With PBE, we obtain for a free-standing 2D crystal of GeBiSbTe4 (+2% in-plane biaxial strain) a calculated minimum direct energy gap of 0.439 eV.

With HSE06@PBE, we obtain for wurtzite MgTe a calculated minimum direct energy gap of 3.292 eV. In the lab, it shows a band gap of 3.49 eV (β, wurtzite, direct).

With PBE, we obtain for ordered SrZr0.5Ti0.5O3 (No. 225) a calculated minimum direct energy gap of 2.510 eV.

With HSE06@PBE, we obtain for ordered Sn0.5Ge0.5O2 (No. 65) (sheared by +1.8% between the [001] and [010] axes) a calculated minimum direct energy gap of 2.760 eV.

Calculations on PdCdP4 (Pc) (on the lattice of PdZnP4) with HSEsol yield a calculated minimum direct energy gap of 1.227 eV.

Calculations on CuAu-type In0.5Ga0.5P with GW (G0W0@PBE) yield a calculated minimum direct energy gap of 1.342 eV. When In0.5Ga0.5P (alloy, F-43m) is measured, the band gap is 1.85 eV (direct).

Calculations on LuAlSe3 (C2/m) with r2SCAN yield a calculated minimum direct energy gap of 1.769 eV.

With HSE06@PBE, we obtain for Ba2CaWS6 (No. 87) (under biaxial strain of +3% in the (100) plane) (remark: doubtful: the step to a band edge, which was taken from another method's bands, may not hold here) a calculated minimum direct energy gap of 1.153 eV.

With r2SCANh, we obtain for Zn2SbI (No. 156) a calculated minimum direct energy gap of 0.287 eV.

Calculations on rock-salt CsCl (No. 225) (pressure: 2 GPa) with PBE yield a calculated minimum direct energy gap of 5.161 eV. When CsCl (Pm-3m) at ambient pressure is measured, the band gap is 8.3 eV.

Calculations on Li4BN2Cl (No. 123) with HSE06@PBE yield a calculated minimum direct energy gap of 3.655 eV.

Calculations on TaNbO5 (No. 26) (+3% (010) biaxial strain, out-of-plane dimension fixed) with HSE06@PBE yield a calculated minimum direct energy gap of 4.500 eV.

Calculations on Ba2LaNbO6 (No. 225) with PBE0 yield a calculated minimum direct energy gap of 5.194 eV.

Calculations on a free-standing 2D crystal of GeTe with HSE06@PBE yield a calculated minimum direct energy gap of 1.182 eV.

Calculations on ordered BaZr0.5Ti0.5O3 (No. 123) with HSE06 yield a calculated minimum direct energy gap of 3.793 eV.

Calculations on AlP (No. 186) (in the AlAs lattice) with GW (G0W0@PBE) yield a calculated minimum direct energy gap of 2.950 eV. When unstrained AlP (F-43m) is measured, the smallest direct gap is 3.6 eV (298 K, at zone centre).

Calculations on CdSnO2 (No. 99) (pressure: 2 GPa) with HSE06@PBE yield a calculated minimum direct energy gap of 1.590 eV.

Calculations on CdZnHg2Te4 (P-42m) (+1% uniaxial strain along [001]) with PBE (remark: doubtful: the gap is so narrow that the bands may be crossed or inverted) yield a calculated minimum direct energy gap of 0.023 eV.

Calculations on ordered Sr0.5Ca0.5Zr0.5Ti0.5O3 (No. 112) (under uniaxial strain of +2% in the [001] direction) with HSE06 yield a calculated minimum direct energy gap of 4.422 eV.

Calculations on Cs2CuAsCl6 (Fm-3m) (on the lattice of Cs2CuAsBr6) with PBEsol yield a calculated minimum direct energy gap of 1.362 eV.

Calculations on RbI (Fm-3m) (on the lattice of RbBr) with HSE06 yield a calculated minimum direct energy gap of 5.104 eV. Experimentally, unstrained RbI (rocksalt, Fm-3m) has a band gap of 6.1 eV.

With r2SCAN, we obtain for Ga3V3N8 (P-6) (-1.6% uniaxial strain along [11-20]) a calculated minimum direct energy gap of 0.746 eV.

With HSE06, we obtain for PbCdSeTe (No. 160) (pressure: 6 GPa) a calculated minimum direct energy gap of 1.315 eV.

Calculations on 10H-ZnS with PBE0 yield a calculated minimum direct energy gap of 3.923 eV. Experimentally, ZnS (cubic, F-43m) has a band gap of 3.68 eV (298 K).